{"compound": "WMnCo2", "space_group": "P4/mmm", "method": "r2SCAN meta-GGA", "net moment [μB per atom]": 1.7}
{"compound": "CsAg2CeF8", "space_group": "I422", "method": "r2SCAN meta-GGA", "net moment [μB per atom]": 0.1}
{"compound": "RaCeMn2O5", "space_group": "P4/mmm", "method": "r²SCAN+U", "net moment [μB per atom]": 0.1}
{"compound": "Ba6InSi2", "space_group": "Immm", "method": "r2SCAN meta-GGA", "net moment [μB per atom]": 0.0}
{"compound": "Ba2PdOsO6", "space_group": "C2/m", "method": "r2SCAN meta-GGA", "net moment [μB per atom]": 0.0}
{"compound": "LaMg4Co", "space_group": "Pmma", "method": "r2SCAN meta-GGA", "net moment [μB per atom]": 0.0}
{"compound": "Mn2Pd5Sn", "space_group": "Pbam", "method": "r2SCAN meta-GGA", "net moment [μB per atom]": 0.0}
{"compound": "LaMnN2", "space_group": "P1", "method": "r2SCAN meta-GGA", "net moment [μB per atom]": 0.0}
{"compound": "NaMnPuCl6", "space_group": "P-31c", "method": "r²SCAN+U", "net moment [μB per atom]": 0.0}
{"compound": "Ba4Ru3PoO12", "space_group": "C2/m", "method": "r2SCAN meta-GGA", "net moment [μB per atom]": 0.0}
{"compound": "MnFe6Ge", "space_group": "P-6m2", "method": "r2SCAN meta-GGA", "net moment [μB per atom]": 1.3}
{"compound": "Ti5Fe4Pt", "space_group": "P4/mmm", "method": "r2SCAN meta-GGA", "net moment [μB per atom]": 0.2}
{"compound": "CeNpSbN2", "space_group": "I4mm", "method": "r2SCAN meta-GGA", "net moment [μB per atom]": 0.5}
{"compound": "Cs2NpO4(O2)", "space_group": "Immm", "method": "r2SCAN meta-GGA", "net moment [μB per atom]": 0.0}
{"compound": "Na4Bi3MnSe8", "space_group": "R-3m", "method": "r²SCAN+rVV10", "net moment [μB per atom]": 0.2}
{"compound": "Ni3Rh3Zn", "space_group": "R-3", "method": "r2SCAN meta-GGA", "net moment [μB per atom]": 0.6}
{"compound": "K4MgNp3O12", "space_group": "Im-3m", "method": "r2SCAN meta-GGA", "net moment [μB per atom]": 0.0}
{"compound": "Y3AgAl3", "space_group": "C2/m", "method": "r2SCAN meta-GGA", "net moment [μB per atom]": 0.1}
{"compound": "V3NiGa4", "space_group": "Pmn2_1", "method": "r2SCAN meta-GGA", "net moment [μB per atom]": 0.0}
{"compound": "MnAu6Zn12", "space_group": "R-3", "method": "r2SCAN meta-GGA", "net moment [μB per atom]": 0.2}
{"compound": "BaLaAu2Sn2", "space_group": "P-3m1", "method": "r2SCAN meta-GGA", "net moment [μB per atom]": 0.1}
{"compound": "CaGdCuTe3", "space_group": "Cmcm", "method": "r²SCAN+rVV10", "net moment [μB per atom]": 0.0}
{"compound": "CsHg2MnI8", "space_group": "P-1", "method": "r²SCAN+U+rVV10", "net moment [μB per atom]": 0.3}
{"compound": "tricobalt nitride", "space_group": "P6_322", "method": "r2SCAN meta-GGA", "net moment [μB per atom]": 0.0}
{"compound": "Na4Pa3NpN8", "space_group": "R-3m", "method": "r2SCAN meta-GGA", "net moment [μB per atom]": 0.1}
{"compound": "LaNb2Ni9", "space_group": "R-3m", "method": "r2SCAN meta-GGA", "net moment [μB per atom]": 0.0}
{"compound": "AgNp4O12", "space_group": "P-1", "method": "r2SCAN meta-GGA", "net moment [μB per atom]": 0.1}
{"compound": "K3CeY2S6", "space_group": "C2/m", "method": "r²SCAN+rVV10", "net moment [μB per atom]": 0.1}
{"compound": "C36H28CuN2O2", "space_group": "P-1", "method": "r²SCAN+rVV10", "net moment [μB per atom]": 0.0}
{"compound": "KGe2VCl8", "space_group": "P-1", "method": "r²SCAN+U+rVV10", "net moment [μB per atom]": 0.2}
{"compound": "Rb4NaCe3Se8", "space_group": "R-3m", "method": "r²SCAN+rVV10", "net moment [μB per atom]": 0.1}
{"compound": "Ba3Ni2NpO9", "space_group": "P-3m1", "method": "r²SCAN+U", "net moment [μB per atom]": 0.2}